Calculated properties

When a neutral H interstitial in zinc-blende ZnSe in F-43m (32-atom cell) is calculated with RPBE, the total spin magnetic moment of the cell is 0.926 μ_B and the largest atomic spin magnetic moment is 0.340 μ_B.
When Hf2TiSnS8 in Cm is calculated with PET-MAD-S 1.6+D3(BJ) (machine-learned potential), the V/N is 21.8 Å3/atom.
We ran vdW-DF-C09 on a neutral vacant W site (site 3 of 3) in orthorhombic ordered W0.75Mo0.25Se2 in #25 (24 atoms/cell) (remark: doubtful) and found that its total spin magnetic moment of the cell is 0.137 μ_B and its largest atomic spin magnetic moment is 0.024 μ_B.
We ran PBE+D3(BJ) on monoclinic H16As3PF4 in #8 (remark: doubtful) and found that its hole effective mass (harmonic mean over directions) is 4.198 mₑ.
We ran AM05 on cubic ScKRbCsH6 in #216 (remark: doubtful: it includes the strain energy of another functional's geometry) and found that its E_f is -0.24 eV atom⁻¹.
We ran PBE+D3(BJ) on an atomically thin sheet of monoclinic InBi2SbS2Te4 in #6 (2L) and found that its electron effective mass m* is 0.14 mₑ.
We ran PBE on a Sb atom occupying a Te lattice site (site 2 of 3) in trigonal ordered CdSe0.25Te0.75 in #156 (8.33% Sb-doped) (remark: doubtful: the moment doesn't fit the electron count, so bands are partly filled on this k-mesh) and found that its calculated gap between the highest occupied and lowest unoccupied levels is 0.000 eV.
When the (110) surface of HfTiGe2Si2 in F222 (6.5 Å film) is calculated with r²SCAN, the electron work function is 4.70 eV.
When monoclinic Zr3HfCa4S12 in #6 is calculated with PBE (remark: doubtful: it includes the strain energy of another functional's geometry), the E_f is -1.84 eV atom⁻¹.
We ran Buckingham (force field) on the (010) surface of α-PbO2-type titanium dioxide (11.0 Å thick film) and found that its surface energy σ is 1.85 J/m². Measurements on TiO2 (rutile, P42/mnm) find a mean surface energy of 2.2 J/m² (surface enthalpy).
We ran PBEsol on a P atom occupying a S lattice site (site 2 of 4) in rhombohedral ordered ZnS0.8Se0.2 in #160 (8.33% P-doped) and found that its lattice parameter a is 3.816 angstrom, its length of lattice vector c is 47.26 angstrom, its mean dopant–neighbour distance over the 4 closest atoms is 2.294 angstrom and its per-atom volume change ΔV/V0 is 0.057 %.
We ran r²SCAN on a F atom occupying an O lattice site (next to 3 In and 1 Zn) in cubic In4ZnMgO8 in #216 (3.12% F-doped) and found that its lattice parameter a is 8.980 angstrom, its mean dopant–neighbour distance over the 4 closest atoms is 2.330 angstrom and its per-atom volume change ΔV/V0 is 1.095 %.
When the (010) surface of β-tungsten diphosphide (11.1 Å thick film) is calculated with SevenNet-0 (machine-learned potential), the surface energy σ is 0.69 J/m².
We ran PBEsol on tetragonal ZrHfSi2Se2 in #99 and found that its V/N is 17.9 Å3/atom.
We ran PBEsol on the (100) surface of Mn2Fe2Co in C2/m (17.2 Å film) and found that its density of states within about 0.2 eV of the Fermi energy is 1.286 states/eV per atom, its spin polarisation of the electronic states near the Fermi level is 19.93 % and its largest atomic spin magnetic moment is 2.756 μ_B.
When Br substituting for Se (next to 3 Ta) in TaMoSe4 in P-6m2 (1 in 16) is calculated with r²SCAN+D3(BJ)-ATM+SOC, the density of states within about 0.4 eV of the Fermi energy is 0.223 states/eV per atom.
We ran PBE on a (001)-cut slab of NiZr (thickness ≈ 8 Å, Al substituted for the outermost Ni) and found that its average nearest-neighbor distance ⟨dNN⟩ is 2.629 angstrom, its thickness t measured between outermost atomic centres is 6.731 angstrom and its distance from a substituent to the closest unsubstituted atom of the slab is 2.722 angstrom.
When trigonal ZnHgTeSe in #156 is calculated with Stillinger-Weber (force field), the V/N is 27.7 Å3/atom.
When a Mg atom occupying an Al lattice site in trigonal ordered In0.5Al0.5N in #156 (substitution level 1/9) is calculated with PBEsol, the substitutional energy is 2.21 eV.
We ran PBE+U+D3 on the (11-20) surface of hexagonal lanthanum copper oxysulfide in #187 (8.0 Å thick film) and found that its conduction band minimum below the vacuum level is 1.20 eV.
When CaC2-II in C2/c is calculated with HSE06@PBE, the calculated energy gap is 3.14 eV.
When the (11-20) surface of rhombohedral cesium oxide in #166 (6.4 Å thick film) is calculated with LDA, the E_vac − E_VBM is 2.12 eV.
When an atomically thin sheet of 2H β-gallium selenide (3L) is calculated with LDA, the conduction band minimum below the vacuum level is 4.16 eV. As measured, GaSe (phase not stated) has an electron affinity of 3.35 eV.
When the (100) surface of orthorhombic CoFe3 in #51 (7.9 Å thick film) is calculated with PBEsol, the surface energy σ is 2.77 J/m².